Computed values

Rb2AgCrCl6 (space group P1) by r2SCAN meta-GGA → lattice constant a 7.128 Å, lattice constant b 7.141 Å, lattice constant c 17.49 Å
beta-InSe, nanosheet, 2L by r²SCAN+D3(BJ) → hole mass (harmonic mean over directions) 3.136 m_e